[r²SCAN] a-InGaZnO (In:Ga:Zn = 1:3:2), Ga atom (bonded to 4 O; 2.50 Å from the defect) at interstitial H (charge -1; as H on metal; nearest metals Ga at 1.8 Å, In at 2.1 Å, Ga at 2.5 Å, Zn at 2.6 Å and Ga at 2.6 Å) (remark: not checked against measurements; a learned potential made the glass; usually not the lowest form at this charge; without the cell's charged background, about 0.2 eV higher per unit of positive charge; with the core hole its sign may differ): Ga 1s XPS binding energy shift (initial-state approximation) referenced to the mean of all Ga sites in the defect-free film = 0.07 eV, initial-state contribution to the Ga 1s binding energy shift, referenced to the same atom with no defect present = -0.13 eV
[r²SCAN] amorphous InGaZnO4 (cooled at 3 K/ps), Ga atom (bonded to 4 O; 3.06 Å from the defect) at an O vacancy with one H 2.2 Å away (charge -1; as H on metal; the missing O was bonded to 2 Ga and 1 Zn; the metals nearest to the vacant site are Ga at 1.6 Å, Ga at 1.6 Å, Zn at 2.1 Å, Ga at 3.2 Å and Zn at 3.4 Å) (remark: not checked against measurements; a learned potential made the glass; metals trap two of the electrons, and in HSE06 such forms are almost never as stable as charge +1; without the cell's charged background, about 0.2 eV higher per unit of positive charge; with the core hole its sign may differ): Ga 1s XPS binding energy shift (initial-state approximation) referenced to the mean of all Ga sites in the defect-free film = 0.14 eV, initial-state contribution to the Ga 1s binding energy shift, referenced to the same atom with no defect present = 0.13 eV